crystal	system	functional	remark	result
an O vacancy near the interface of amorphous HfO2 on monolayer WSe2	3.5 Å into the amorphous HfO2 from interface 2, at a site bonded to 4 Hf, Fermi level at the VBM of monolayer WSe2, against O2 molecules	HSE06+D3(BJ)	one site in one model; not converged with the cell's size; not checked against measurements	ΔH<sub>f</sub> (q = +1) 4.46 eV
+2 charge state of the peroxide created when holes self-trap in amorphous InGaZnO<sub>4</sub> with its density lowered to 5.24 g/cm³	on atoms within a few Å of an O site at the top of the valence band, originally bonded to Ga at 1.88 Å, Zn at 1.94 Å, In at 2.01 Å, Fermi level at the conduction band minimum, against the perfect film	HSE06 (relaxed in HSE06)	a learned potential made the glass; not checked against measurements, and a related check on crystals missed; one site in one model	charged-state formation energy (q = +2) 3.76 eV
Hf/N-terminated HfN(100) with adsorbed C2	-	rev-vdW-DF2	this method missed its lab check; the program warned about an electronic state	formation energy with CH<sub>4</sub>(g) and H<sub>2</sub>(g) as reference states 3.91 eV
W adatom on W(110) (bcc)	larger supercell (126 sites), unreconstructed surface	DFT-r2SCAN	not checked against measurements	formation energy relative to the bulk 1.39 eV
cyclo[CH(SiH2)CHCHCHCH] adsorbed on Sc/Si-terminated ScSi(010) (axes c < a < b)	-	RPBE//rev-vdW-DF2	the same calculation in rev-vdW-DF2 missed its lab check; the program warned about an electronic state	formation energy taking SiH<sub>4</sub>(g), CH<sub>4</sub>(g) and H<sub>2</sub>(g) as reference states 5.89 eV
Rh(PF<sub>3</sub>) adsorption on Si-terminated MnP-type RhSi(011), axes ordered b < a < c	-	RPBE//rev-vdW-DF2	the same calculation in rev-vdW-DF2 missed its lab check	ΔE<sub>form</sub> (ref. Rh(s), HF(g), PH<sub>3</sub>(g), H<sub>2</sub>(g)) -1.81 eV
a Si vacancy near the interface of Si4O5N2 on Si(001)	3.3 Å into the Si from interface 2, at a site bonded to 4 Si, Fermi level at the VBM of Si, against Si	HISS	one site in one model; includes a wider rearrangement of the stack; not converged with the cell's size; not checked against measurements	ΔH<sub>f</sub> (q = +2) 2.86 eV
Zr(N(CH3)2)2 adsorbed on Si-terminated ZrSi2(021) (axes c < a < b)	-	r2SCAN+rVV10//rev-vdW-DF2	the same calculation in rev-vdW-DF2 missed its lab check	ΔE<sub>form</sub> (ref. Zr(s), CH<sub>4</sub>(g), NH<sub>3</sub>(g), H<sub>2</sub>(g)) 1.14 eV
O interstitial near the amorphous HfO<sub>2</sub>/amorphous In<sub>3</sub>GaZn<sub>2</sub>O<sub>8</sub> interface	1.8 Å into the amorphous In3GaZn2O8 from interface 1, bonded to 1 Hf + 1 O at charge +2, bonded to 1 Hf + 2 Zn at charge -2, Fermi level at the VBM of amorphous In3GaZn2O8, against O2 molecules	DFT-HSE06	one site in one model; not checked against measurements	ΔH<sub>f</sub> (q = 0) 0.76 eV
TaNBr<sub>4</sub> adsorbed on the nitrogen-terminated (10-11) face of epsilon-phase TaN	-	optB88-vdW//rev-vdW-DF2	the same calculation in rev-vdW-DF2 missed its lab check; some starts fell apart, so it may be short-lived	ΔE<sub>form</sub> (ref. Ta(s), HBr(g), NH<sub>3</sub>(g), H<sub>2</sub>(g)) -9.27 eV
adsorbed SiH<sub>3</sub> on Co(0001)	-	optB88-vdW//rev-vdW-DF2	the same calculation in rev-vdW-DF2 missed its lab check	formation energy with SiH<sub>4</sub>(g) and H<sub>2</sub>(g) as reference states -1.47 eV
cyclo[CH(SiCl)CHCHCHCH] adsorbed on Si/Ti-terminated C54-TiSi2(131) (axes a < b < c)	-	r2SCAN+rVV10//rev-vdW-DF2	the same calculation in rev-vdW-DF2 missed its lab check; some starts fell apart, so it may be short-lived	reaction energy of formation from gaseous HCl, SiH<sub>4</sub>, CH<sub>4</sub> and H<sub>2</sub> 3.73 eV
interstitial O<sub>2</sub> in amorphous InGaZnO_x (In:Ga:Zn = 1:1:4)	cavity-adjacent site, triplet η¹-O<sub>2</sub> when q = 0, terminal O not metal-coordinated, bound O at r(Zn–O) = 2.30 Å, E<sub>C</sub> − E<sub>F</sub> = 0, relative to O<sub>2</sub>(g)	DFT-HSE06	a learned potential made the glass; not checked against measurements, and a related check on crystals missed; without dispersion; one site in one model	charged-state formation energy (q = -1) 0.51 eV
SiH<sub>2</sub>I on (010)-oriented NiSi with a mixed Ni/Si terminating layer (crystal axes chosen so that b < a < c)	-	rev-vdW-DF2	this method missed its lab check	formation energy taking SiH<sub>4</sub>(g), HI(g) and H<sub>2</sub>(g) as reference states -1.85 eV
TiCpCl adsorbed on N/Ti-terminated TiN(100)	-	optB88-vdW//rev-vdW-DF2	the same calculation in rev-vdW-DF2 missed its lab check	ΔE<sub>form</sub> (ref. Ti(s), CH<sub>4</sub>(g), HCl(g), H<sub>2</sub>(g)) 2.02 eV
oxygen vacancy near the HfSiO<sub>4</sub>/Si(001) interface	0.4 Å into the amorphous HfSiO4 from interface 1, the upper (001) face of Si against HfSiO4, at a site bonded to 1 Hf + 1 Si, Fermi level at the VBM of Si, against O2 molecules	DFT-HSE06	one site in one model; a lower structure may be missing; not checked against measurements	ΔH<sub>f</sub> (q = +2) 4.87 eV
N on O's site in amorphous In-Ga-Zn oxide (In:Ga:Zn = 2:2:1)	at an O site originally bonded to Ga at 1.86 Å, In at 2.09 Å, In at 2.23 Å, Fermi level at the conduction band minimum, against ½N2 and ½O2	HISS	a learned potential made the glass; not checked against measurements, and a related check on crystals missed; a single hole may be bound too weakly; one site in one model	charged-state formation energy (q = 0) 4.54 eV
SiH<sub>2</sub>OC(CH<sub>3</sub>)(CHC(CH<sub>3</sub>)(O))/Mo(321)	-	RPBE//rev-vdW-DF2	the same calculation in rev-vdW-DF2 missed its lab check	reaction energy of formation from gaseous CH<sub>4</sub>, H<sub>2</sub>O, SiH<sub>4</sub> and H<sub>2</sub> 3.54 eV
Co/Si-terminated CoSi<sub>2</sub>(110) with adsorbed CH<sub>3</sub>CH<sub>2</sub>CHC	-	optB88-vdW//rev-vdW-DF2	the same calculation in rev-vdW-DF2 missed its lab check	formation energy with CH<sub>4</sub>(g) and H<sub>2</sub>(g) as reference states 3.21 eV
Mo(HN(CH3)2)(N(CH3)2)2(NH2) adsorbed on Mo/N-terminated β-Mo2N(001)	-	rev-vdW-DF2	this method missed its lab check	ΔE<sub>form</sub> (ref. Mo(s), CH<sub>4</sub>(g), NH<sub>3</sub>(g), H<sub>2</sub>(g)) 2.07 eV
substitutional N on the O site in amorphous In-Ga-O (In:Ga = 2:1)	n-type limit (E<sub>F</sub> at the CBM), ½N<sub>2</sub> and ½O<sub>2</sub> reservoirs, O site with pre-defect bonds to In of 2.14, 2.16, 2.20 and 2.38 Å	DFT-r2SCAN	a learned potential made the glass; not checked against measurements, and a related check on crystals missed; a single hole may be bound too weakly; one site in one model	charged-state formation energy (q = 0) 4.69 eV
O_i defect in amorphous In-Ga-Zn oxide, cation ratio In:Ga:Zn = 3:2:1	at a site where it rests at charge 0 as a peroxide ion, with O bonded to In at 2.11 Å, In at 2.34 Å, In at 2.56 Å, and O bonded to In at 2.17 Å, In at 2.26 Å, In at 2.31 Å, Fermi level at the conduction band minimum, against ½O2	HISS	a learned potential made the glass; not checked against measurements, and a related check on crystals missed; a single hole may be bound too weakly; one site in one model; includes a lasting rearrangement of the glass	charged-state formation energy (q = -1) 0.11 eV
self-trapped holes (peroxide, charge state +2) in amorphous Ga-Zn-O (Ga:Zn = 1:2)	within a few Å of an O site at the valence band maximum, originally coordinated to three Zn atoms at 1.86, 1.87 and 1.87 Å, Fermi level at the CBM, referenced to the defect-free film	HISS	a learned potential made the glass; not checked against measurements, and a related check on crystals missed; one site in one model	charged-state formation energy (q = +2) 5.71 eV
substitutional N on the O site in amorphous In-Zn-O (In:Zn = 1:1)	n-type limit (E<sub>F</sub> at the CBM), ½N<sub>2</sub> and ½O<sub>2</sub> reservoirs, O site with pre-defect bonds to In of 2.10, 2.14, 2.17 and 2.18 Å	DFT-HSE06	a learned potential made the glass; not checked against measurements, and a related check on crystals missed; one site in one model	charged-state formation energy (q = +1) 4.98 eV; charged-state formation energy (q = -1) 4.06 eV
CHCN adsorbed on the Al-terminated RuAl(100) surface	-	optB88-vdW//rev-vdW-DF2	the same calculation in rev-vdW-DF2 missed its lab check	formation energy taking CH<sub>4</sub>(g), NH<sub>3</sub>(g) and H<sub>2</sub>(g) as reference states 2.57 eV
Al/Sc-terminated Al<sub>3</sub>Sc(111) with adsorbed CH<sub>3</sub>CH<sub>2</sub>CH<sub>2</sub>C	-	RPBE//rev-vdW-DF2	the same calculation in rev-vdW-DF2 missed its lab check	formation energy with CH<sub>4</sub>(g) and H<sub>2</sub>(g) as reference states 4.29 eV
Ru(10-11) with adsorbed cyclo-C(CH)CH(O)CHCCCH	-	r2SCAN+rVV10//rev-vdW-DF2	the same calculation in rev-vdW-DF2 missed its lab check	formation energy taking CH<sub>4</sub>(g), H<sub>2</sub>O(g) and H<sub>2</sub>(g) as reference states 7.45 eV
F_i defect in amorphous In-Ga-Zn oxide, cation ratio In:Ga:Zn = 3:1:1	fluoride site in the -1 state, F bound to 3 In (2.23, 2.34, 2.53 Å), E<sub>F</sub> at the CB edge, vs. ½F<sub>2</sub>	DFT-HSE06	a learned potential made the glass; not checked against measurements; one site in one model	charged-state formation energy (q = -1) -2.89 eV
interstitial O<sub>2</sub> in amorphous In-Ga-O (In:Ga = 1:2)	site: beside a void, species at charge 0: triplet O<sub>2</sub>, metal bonds: In at 2.48 Å for one O and none for the other, Fermi level: CBM, reference: O<sub>2</sub> gas	DFT-HSE06	a learned potential made the glass; not checked against measurements, and a related check on crystals missed; without dispersion; one site in one model	charged-state formation energy (q = 0) 1.77 eV; charged-state formation energy (q = -1) 0.94 eV; charged-state formation energy (q = -2) 0.19 eV
Al(acac)Cl adsorbed on Al-terminated θ-CuAl2(001)	acac: acetylacetonate	rev-vdW-DF2	this method missed its lab check; the surface itself rearranges	formation energy referenced to solid Al and gas-phase CH<sub>4</sub>, H<sub>2</sub>O, HCl and H<sub>2</sub> 0.63 eV
Rh(CH3C(O)CHC(CH2)O)(C2H4)2 adsorbed on Rh(111) precovered with 15.9 Si per nm²	1.57 nm² surface supercell	optB88-vdW//rev-vdW-DF2	the same calculation in rev-vdW-DF2 missed its lab check on clean surfaces	ΔE<sub>form</sub> (ref. Rh(s), CH<sub>4</sub>(g), H<sub>2</sub>O(g), H<sub>2</sub>(g)) 7.95 eV
substitutional N on the O site in amorphous In-Zn-O (In:Zn = 2:1)	O site, originally CN = 3 with r(O–In) = 2.05, 2.11, 2.13 Å, E<sub>C</sub> − E<sub>F</sub> = 0, w.r.t. ½N<sub>2</sub> and ½O<sub>2</sub>	DD-PBE0	a learned potential made the glass; not checked against measurements, and a related check on crystals missed; a single hole may be bound too weakly; one site in one model	charged-state formation energy (q = 0) 4.48 eV